{"formula": "Gd-doped layered hexagonal AlN (16.7% of cation sites, layers held flat)", "case": "in-plane lattice fixed to that of wurtzite (0001) at -1% biaxial strain, one Al₄₀Gd₈N₄₈ special quasirandom structure", "xc": "LDA", "remark": "not checked against measurements", "total energy difference with respect to the wurtzite-phase film [meV per formula unit]": 468.1}
{"formula": "Ga-Zn-O in the amorphous phase (Ga:Zn at. ratio 1:5)", "case": "O atom (bonded to 3 Zn; 3.86 Å from the defect) at an O vacancy (charge +2; the missing O was bonded to 4 Zn; nearest metals Zn at 1.9 Å, Zn at 2.4 Å, Zn at 2.7 Å, Zn at 2.8 Å and Ga at 3.1 Å)", "xc": "r²SCAN", "remark": "not checked against measurements; a learned potential made the glass; includes a lasting rearrangement of the glass; without the cell's charged background, about 0.2 eV higher per unit of positive charge; with the core hole its sign may differ", "O 1s XPS binding energy shift (initial-state approximation) referenced to the mean of all O sites in the defect-free film [eV]": -0.54, "change in the atom's initial-state O 1s binding energy on introducing the defect [eV]": 0.17}
{"formula": "tetragonal (P42/nmc) phase of HfO₂ doped with Mg on 3.12% of cation sites, with 1.56% of the O sites vacant for charge compensation", "case": "epitaxial constraint: polar phase (001), biaxial strain -1%, orientation of lowest energy for this phase, 1 SQS, Hf₃₁MgO₆₃", "xc": "r²SCAN", "remark": "the same calculation in r2SCAN+rVV10 missed its lab check; the tetragonal cell is distorted, and is tetragonal only on average", "energy relative to the polar orthorhombic Pca2_1 film [meV per formula unit]": 57.3}
{"formula": "RhSi(201) surface", "sg": "Pnma", "case": "outer planes as cut: Si/Rh/RhSi/RhSi at depths of 0.0/0.3/0.6/1.6 Å, axes: 5.6 × 3.1 × 6.4 Å", "xc": "rev-vdW-DF2", "remark": "not checked against measurements", "specific surface energy [J/m²]": 2.54}
{"formula": "WSi₂", "sg": "I4/mmm", "case": "freestanding 2.97-nm-thick (101)-oriented thin film, [11̄1̄] transport at 300 K, 30 atomic layers, two Si-terminated surfaces with an as-cut outer Si–W interlayer distance of 0.99 Å", "xc": "PBEsol on rescaled r2SCAN geometries", "remark": "not checked against measurements", "ballistic electrical conductance per unit width with a rigid -0.2 eV shift of the Fermi level [G₀/nm]": 10.0, "ballistic electrical conductance per unit width with a rigid -0.1 eV shift of the Fermi level [G₀/nm]": 9.48, "ballistic electrical conductance per unit width with a rigid +0.1 eV shift of the Fermi level [G₀/nm]": 8.31, "ballistic electrical conductance per unit width with a rigid +0.2 eV shift of the Fermi level [G₀/nm]": 7.08}
{"formula": "the gas-phase dissociative ionization e⁻ + Si(CF3)F2 → Si(CF3)F + F⁺ + 2 e⁻", "xc": "CCSD(T)//ωB97X-D3(BJ)", "remark": "not checked against measurements", "0 K thermochemical limit for the reaction [eV]": 22.31}
{"formula": "Ru(0001) (clean surface)", "case": "bis(ethylcyclopentadienyl)ruthenium adsorbed on a full inhibitor layer of butanoic acid (bound by nPrCOOH → C4H7O2* + ½ H2; 6.3 per nm²), less one molecule per cell,, A = 1.57 nm², P = 10 Pa", "xc": "transition-state theory on optB88-vdW//r2SCAN+rVV10", "remark": "not checked against measurements; with estimated vibrations", "log10(equilibrium coverage) of the molecularly adsorbed species at 250 °C, as a fraction of sites and with reactions neglected": -8.5}
{"formula": "rutile TiO₂ with 1 Ti replaced by Sc and 1 O by Cl in a supercell of 8 formula units", "case": "most stable ordering identified (Cm), optimized at zero stress, undistorted rutile axes labeled so that a ≤ b", "xc": "PBEsol", "remark": "not checked against measurements", "a-axis lattice constant [Å]": 4.716, "b-axis lattice constant [Å]": 4.723, "lattice parameter c [Å]": 3.008, "cell volume divided by the number of formula units [Å³]": 33.41, "largest deviation of α, β or γ from 90° [degrees]": 4.0}
{"formula": "amorphous indium gallium zinc oxide with an atomic ratio of In:Ga:Zn = 2:1:1", "case": "O atom (bonded to 1 In and 3 Zn; 2.99 Å from the defect) at an O vacancy holding one H (charge -1; as H on metal; the missing O was bonded to 1 In, 1 Ga and 1 Zn; nearest metals Zn at 1.9 Å, In at 2.2 Å, Ga at 2.4 Å, Ga at 3.0 Å and Ga at 3.4 Å)", "xc": "r²SCAN", "remark": "not checked against measurements; a learned potential made the glass; metals trap two of the electrons, and in HSE06 such forms are almost never as stable as charge +1; includes a lasting rearrangement of the glass; without the cell's charged background, about 0.2 eV higher per unit of positive charge; with the core hole its sign may differ", "O 1s XPS binding energy shift (initial-state approximation) referenced to the mean of all O sites in the defect-free film [eV]": -0.24, "change in the atom's initial-state O 1s binding energy on introducing the defect [eV]": -0.27}
{"formula": "Ge on Ta's site in amorphous Ru50Ta50", "case": "mean over sites", "xc": "r²SCAN", "remark": "a learned potential made the glass", "Ge Bader charge [e]": -0.30, "QTAIM atomic volume of Ge [Å³]": 15.5, "Ge magnetic moment [Bohr magnetons]": 0.0, "separation of the germanium atom from its closest neighbor [Å]": 2.52}
{"formula": "Si₂₂C₂₂O₃₃H₆₆ supercell representing low-k OSG (SiCOH) with one terminal methyl per Si", "case": "reaction Si-O + HBr → Si-Br + H-O of one molecule with one Si-O bond, r(Si–O) = 1.65 Å, θ(Si–O–Si) = 128°, one bond selected for low E_product, attacked Si CN = 3 (O) + 1 (C), leaving O CN = 2 (Si)", "xc": "transition-state theory on r2SCAN+rVV10", "remark": "not checked against measurements; the glass is a bond-switching model; rough, as the saddle's unstable mode wasn't resolved; no tunnelling or back reaction", "log₁₀ A (pre-exponential factor A in s⁻¹, with zero-point correction, 900 °C)": 11.4}
{"formula": "YAl₃", "sg": "P6₃/mmc", "case": "Alᵢ", "xc": "RPBE", "remark": "not checked against measurements", "effective energy of formation of the defect at 300 °C, stoichiometric crystal [eV]": 3.05}